Computed values

YPd₃Au₉ [C2/m] by r2SCAN meta-GGA → N(E_F) with SOC 0.31 per eV per atom
C₁₄H₁₈Cl₂N₂O₂ [P1̄] by r2SCAN+rVV10 shifted to the HSE06 gap → energy at which direct absorption first reaches 1 per micrometre 3.84 eV, calculated absorption edge offset above E_g 0.03 eV, energy at which direct absorption first reaches 10 per micrometre 3.88 eV, direct absorption coefficient at 589 nm 0.00 per μm, ideal solar cell efficiency for a 0.5 μm thick absorber with direct absorption only 0.2 %
MoMn₂Co [Fm3̄m] by r2SCAN meta-GGA → number of electrons in occupied 4d states per Mo atom 5.4, occupied Mo 4d band center relative to the Fermi level -2.95 eV, number of electrons in occupied 3d states per Mn atom 5.8, occupied Mn 3d band center relative to the Fermi level -2.42 eV, number of electrons in occupied 3d states per Co atom 7.8, occupied Co 3d band center relative to the Fermi level -1.94 eV
Y₄PdSn₈ [Pmm2] by r2SCAN meta-GGA → number of electrons in occupied 4d states per Y atom 2.2, occupied Y 4d band center relative to the Fermi level -2.14 eV, number of electrons in occupied 4d states per Pd atom 9.3, occupied Pd 4d band center relative to the Fermi level -3.71 eV, number of electrons in occupied 5s states per Sn atom 1.4, occupied Sn 5s band center relative to the Fermi level -7.38 eV